Task: estimate the r2SCAN result for K2AgF4 (space group P21/c).
Answer: stiffness matrix element C46 4.3 GPa

Task: estimate the r2SCAN+rVV10 result for C12H16AuS8 (space group P1).
Answer: Au 5d partial density of states at the Fermi level per eV per Au atom 0.093, C 2p partial density of states at the Fermi level per eV per C atom 0.12, H 1s partial density of states at the Fermi level per eV per H atom 0.002 and S 3p partial density of states at the Fermi level per eV per S atom 0.38

Task: estimate the r2SCAN result for MgSn(CO3)2 (space group #148).
Answer: E_hull 101 meV per atom, cohesive energy 5.49 eV/atom, mass per unit volume 3.83 g/cc and ΔH_f (incl. SOC) -1.766 eV/atom

Task: estimate the r2SCAN result for 24R-SiC.
Answer: electron effective mass 0.49 m0
Experimentally, SiC (α, P63mc) has an electron mass of 0.6 m_e (averaged effective mass).

Q: What does r2SCAN give for GeSi7 (space group #215)?
A: The main component V_zz of the EFG tensor at Ge is 0.00 ×10²¹ V/m².

Task: estimate the r2SCAN+U+rVV10 result for Fe3Sb2O4Br4 (space group Cmce).
Answer: main component V_zz of the EFG tensor at Sb -39.8 ×10²¹ V/m², η_Q(Sb) 0.53, magnitude of e²qQ/h at the Sb site 522 MHz and Sb NQR frequency ν_NQR (highest line) 149 MHz

Q: What does r2SCAN+rVV10 give for Ba3Sr3Sb4As2 (space group P-62m)?
A: The mean Bader charge on barium atoms is 1.27 e, the mean Bader charge on strontium atoms is 1.42 e, the mean Bader charge on antimony atoms is -1.34 e and the mean Bader charge on arsenic atoms is -1.37 e.

Q: What does HSE06 give for the lithium copper sulfide Li2Cu4S3 (space group #12)?
A: The calculated band gap is 0.9 eV.

Q: What does r2SCAN give for the lanthanum palladium germanide La8PdGe5 (space group #82)?
A: The mean Bader charge on lanthanum atoms is 1.38 e, the mean Bader charge on palladium atoms is -1.66 e and the mean Bader charge on germanium atoms is -1.87 e.

Q: What does r2SCAN give for Rh5GaAl2 (space group Pbam)?
A: The Rh 4d partial density of states at the Fermi level per eV per Rh atom is 0.76, the Ga 4s partial density of states at the Fermi level per eV per Ga atom is 0.037, the Ga 4p partial density of states at the Fermi level per eV per Ga atom is 0.18 and the Al 3p partial density of states at the Fermi level per eV per Al atom is 0.082.

Task: estimate the r2SCAN+rVV10 result for Ca4CdTe5 (space group R-3m).
Answer: average QTAIM atomic volume of Ca 14.7 Å³, average QTAIM atomic volume of Cd 20.0 Å³ and average QTAIM atomic volume of Te 46.5 Å³

Task: estimate the r2SCAN+U result for NpCm2O6 (space group #164).
Answer: net magnetisation 15 μB per formula unit, magnetic polarization J 1.46 T and spin polarisation P(E_F) 100 %

Q: What does r2SCAN give for the Sc-Zr compound Sc5Zr (space group #189)?
A: The calculated band gap is 0.0 eV.

Task: estimate the r2SCAN result for Ca3YAg4 (space group P4/mmm).
Answer: L* value 80, a* value 1, CIE 1976 b* coordinate 11 and CIELAB chroma C* 12

Q: What does r2SCAN give for the magnesium ruthenium fluoride MgRuF6 (space group #148)?
A: The energy offset ΔE to the next same-spin valence band is 0.71 eV.

Q: What does HSE06 give for the lanthanum osmium oxide La4Os6O19 (space group #197)?
A: The calculated direct gap E_g^dir is 0.53 eV.